Computed values

formula	symmetry	case	functional	theoretical band gap [eV]	experiment
2H delafossite silver cobalt oxide	-	-	r2SCAN0	3.81	-
zinc-blende AlAs	F-43m	+1.5% biaxial strain in the (110) plane	r2SCAN+D3(BJ)	1.68	unstrained AlAs (zinc blende, F-43m): band gap 2.15 eV (300 K, indirect)